compound & symmetry & case & method & result & measured \\
\hline
hexagonal Bi2ZnAlCu12 & P-6m2 & [11-20] axis strained uniaxially by -2.4% & r2SCAN meta-GGA & computed bandgap 0.0 eV & - \\
rock-salt MgSe & Fm-3m & - & DFT (PBE) & lattice constant a 5.508 Å; crystallographic density D_x 4.105 g cm⁻³; mean nearest-neighbour (NN) spacing 2.754 Å & a = 5.45 Å (rock-salt, 298 K), density = 4.21 g/cm³ (rock salt) \\